| formula | space group | system | method | remark | result |
|---|---|---|---|---|---|
| FeRu | P4/nmm | - | PET-OMat-S (machine-learned potential) | - | heat of formation 0.11 eV per atom |
| Li₂SrSnS₄ | I-42m, No. 121 | +2.4% strain along the [100] axis, no transverse cell relaxation | PBE+D3(BJ) | doubtful | electron band mass 0.77 m₀ |
| Co₂PtPd | Cmmm, No. 65 | - | PET-OMat-S (machine-learned potential) | - | average volume per atom 13.4 A^3/atom |
| In₆As | R-3m, No. 166 | - | HSE06 | - | theoretical band gap Eg 0.00 eV |